compound & system & method & remark & result \\
\hline
a-Si₃N₄ with 4.3 NH₂/nm² and 4.3 NH/nm² & reaction N-H* + Ru(EtCp)(dmpd) → N-Ru(dmpd)* + EtCpH (Ru(EtCp)(dmpd) = (2,4-dimethylpentadienyl)(ethylcyclopentadienyl)ruthenium) at a full inhibitor layer of acetic acid (bound by AcOH + NH2* → C2H3O2* + NH3; 4.3 per nm²), less one molecule per cell,, 1.16 nm² periodic slab model & HSE06-D3(BJ)//r2SCAN+rVV10 & not checked against measurements; a spectator ligand has slipped on or left its metal; its edge-sharing tetrahedra may be unusually reactive; one patch of a glass that a learned potential made; the slab has a lower form & E_TS relative to the separated reactants 2.24 eV; activation barrier relative to the adsorbed state 3.31 eV; ΔE_TS = E_TS(with inhibitor) − E_TS(without inhibitor), best site on each surface 1.05 eV; reaction energy from the separated reactants to the adsorbed products 1.94 eV \\
MgSiO₃ in the amorphous state & reaction Mg-O + H2O → Mg-OH + H-O of one molecule with one Mg-O bond, one typical site: 1.99 Å bond, attacked Mg with 5 O neighbors, leaving O with 1 Si and 2 Mg neighbors, angles to the bond 121° and 145° & rev-vdW-DF2 on r2SCAN+rVV10 geometries & barely checked against measurements; a learned potential made the glass; other bonds change too; probably about 0.2 eV too low, to judge by coupled cluster on molecules; the search is unsure in glasses with a metal; the attacked bond doesn't fully break; the product is barely a minimum & saddle-point energy (isolated molecule + pristine glass taken as zero) 0.64 eV \\
a-SiO₂ with a surface OH coverage of 4.1 per nm² & reaction O-H* + HfCl4 → O-HfCl3* + HCl at a full inhibitor layer of butyl(dimethylamino)dimethylsilane (bound by SiMe2(nBu)(NMe2) + H* → SiC6H15* + C2H7N; 2.1 per nm²), 1.45 nm² periodic slab model & HSE06-D3(BJ)//r2SCAN+rVV10 & not checked against measurements; an unconfirmed saddle; one patch of a glass that a learned potential made; the slab has a lower form & E_TS relative to the separated reactants -0.01 eV; activation barrier relative to the adsorbed state 0.93 eV; ΔE_TS = E_TS(with inhibitor) − E_TS(without inhibitor), best site on each surface 0.73 eV \\
bare TiN(100) & reaction [C4H7O]* + MoO2Cl2 → Cl* + [C4H7O]MoO2Cl* at a full inhibitor layer of butanal (bound by butanal → C4H7O* + ½ H2; 5.6 per nm²), 1.78 nm² cell & rev-vdW-DF2//r2SCAN+rVV10 & not checked against measurements; the top may be a constrained point on the way into the layer & E_TS relative to the separated reactants 0.66 eV \\
amorphous Ta2O5 with 4.7 OH per nm² & reaction O-H* + MoO2Br2 → O-MoO2Br* + HBr, 1.27 nm² cell & rev-vdW-DF2//r2SCAN+rVV10 & r2SCAN+rVV10 missed its lab check on barriers; a lower path may exist; one patch of a glass that a learned potential made; the slab has a lower form & E_TS relative to the separated reactants -0.77 eV \\
hydroxylated monoclinic ZrO₂ (1̄11) surface with a bridging OH density of 4.5 nm⁻² & reaction MoOF4 → MoOF3* + F*, 1.33 nm² periodic slab model & optB88-vdW//r2SCAN+rVV10 & r2SCAN+rVV10 missed its lab check on barriers & E_TS relative to the separated reactants -1.48 eV \\
clean (111) facet of Cu & reaction RuO4 → RuO4* (between the inhibitors) at a full inhibitor layer of butylphosphonic acid (bound by BuPO3H2 → PC4H10O3* + ½ H2; 5.4 per nm²), less one molecule per cell,, 1.48 nm² periodic slab model & rev-vdW-DF2//r2SCAN+rVV10 & not checked against measurements; the inhibitors move aside, over an unknown barrier; the reference layer relaxed to a lower form; the top may be a constrained point on the way into the layer & E_TS relative to the separated reactants 0.22 eV \\
a-HfO₂ with a surface OH coverage of 6.7 per nm² & reaction O-H* + Hf(NMe2)4 → O-Hf(NMe2)3* + HNMe2 (Hf(NMe2)4 = tetrakis(dimethylamido)hafnium) at a full inhibitor layer of benzenethiol (bound by PhSH + OH* → C6H5S* + H2O; 4.2 per nm²), less one molecule per cell,, 1.19 nm² periodic slab model & optB88-vdW//r2SCAN+rVV10 & not checked against measurements; a surface atom is drawn up, over an unknown barrier; from a constrained structure, not a true saddle; one patch of a glass that a learned potential made & E_TS relative to the separated reactants 0.40 eV; activation barrier relative to the adsorbed state 1.55 eV; ΔE_TS = E_TS(with inhibitor) − E_TS(without inhibitor), best site on each surface 2.41 eV \\
a-Al₂O₃ with a surface OH coverage of 7.2 per nm² & reaction O-H* + WCl5 → O-WCl4* + HCl at a full inhibitor layer of bis(dimethylamino)dimethylsilane (bound by SiMe2(NMe2)2 + H* → SiC4H12N* + C2H7N; 1.8 per nm²), less one molecule per cell,, 1.11 nm² periodic slab model & optB88-vdW//r2SCAN+rVV10 & not checked against measurements; one patch of a glass that a learned potential made; the slab has a lower form & E_TS relative to the separated reactants -1.31 eV; activation barrier relative to the adsorbed state 0.61 eV; ΔE_TS = E_TS(with inhibitor) − E_TS(without inhibitor), best site on each surface 0.09 eV; reaction energy from the separated reactants to the adsorbed products -2.12 eV; reaction energy from the separated reactants to the separated products -1.63 eV \\
amorphous organosilicate dielectric (SiCOH) with a CH₂ bridge fraction of 0.25 (model composition Si₃₂C₁₆O₄₈H₃₂) & reaction Si-O + H2 → Si-H + H-O of one molecule with one Si-O bond, one typical bond, r = 1.63 Å, θ(Si–O–Si) = 144°, nearest neighbors of attacked Si: 4 O, of leaving O: 2 Si & r2SCAN on r2SCAN+rVV10 geometries & barely checked against measurements; the glass is a bond-switching model; probably about 0.2 eV too low, to judge by coupled cluster on molecules & saddle-point energy (isolated molecule + pristine glass taken as zero) 2.95 eV; activation barrier ΔE‡ referenced to the molecule's most stable precursor state at the bond 2.99 eV \\
organosilicate glass (SiCOH) with two methyl groups to three Si (modelled as Si27C18O45H54) & reaction Si-CH3 + HCl → Si-Cl + CH4 of one molecule with one Si-CH3 bond, at one 1.84 Å bond picked for a low transition state, with the attacked Si bonded to 3 O and 1 C, and the leaving C to 3 H and 1 Si at angles of 109°, 112° and 112° to the bond & PBE0-D3(BJ) on r2SCAN+rVV10 geometries & barely checked against measurements; the glass is a bond-switching model; probably about 0.2 eV too low, to judge by coupled cluster on molecules & saddle-point energy (isolated molecule + pristine glass taken as zero) 1.35 eV; activation barrier ΔE‡ referenced to the molecule's most stable precursor state at the bond 1.70 eV \\
clean (0001) facet of Ru & reaction Ru(EtCp)(dmpd) → C14H19Ru* + H* (by C-H scission; Ru(EtCp)(dmpd) = (2,4-dimethylpentadienyl)(ethylcyclopentadienyl)ruthenium) at a full inhibitor layer of bis(dimethylamino)dimethylsilane (bound by SiMe2(NMe2)2 → SiC6H17N2* + ½ H2; 1.9 per nm²), less one molecule per cell,, 1.57 nm² periodic slab model & rev-vdW-DF2//r2SCAN+rVV10 & not checked against measurements; an unconfirmed saddle & E_TS relative to the separated reactants -0.52 eV; activation barrier relative to the adsorbed state 0.56 eV; ΔE_TS = E_TS(with inhibitor) − E_TS(without inhibitor), best site on each surface 0.64 eV \\